DFT results

We ran PBEsol on Sr6ZrO8 (Fm-3m) and found that its formation enthalpy is -3.0 eV atom⁻¹.